formula, symmetry, system, theory, remark, result
γ-TiCu, -, -1.2% (100) biaxial strain, GAM, without LO-TO splitting, maximum zone-center phonon frequency (no LO-TO splitting) 314 cm-1
Ti4Co7Ni, P2/m, at 10 GPa, EAM (force field), -, lowest zone-centre optic mode frequency (negative when imaginary) 69.42 cm-1
monoclinic CuBi2ReO6, "C2/m, #12", -, DFT-r2SCAN, -, lowest zone-centre optic mode frequency (negative when imaginary) -67.41 cm-1
tetragonal MgRh2In, "P4/mmm, #123", -, DFT-PBEsol, -, average DOS within approximately ±0.2 eV of the Fermi level 0.350 states/eV per atom; ⟨v_F⟩ 6.391 10⁵ m/s; polycrystalline shear modulus in the Voigt-Reuss-Hill approximation 79.53 GPa; Young's modulus E in the Hill approximation 203.9 GPa; elastic stiffness constant C11 272.6 GPa; elastic stiffness constant C12 73.88 GPa
Nb4Cr, R-3m, -, r²SCAN+rVV10, -, atomic volume 17 Å3/atom
cubic MnCo2Al, "Fm-3m, #225", -, TPSS, -, computed energy band gap 0.0 eV
rhombohedral Ag6Au2TeSe3, "R3, #146", -, r²SCAN+D4, -, computed energy band gap 0.3 eV
monoclinic Rb2SnZn2Te4, "C2/m, #12", -, DFT-HSE06, -, atomic volume 35 Å3/atom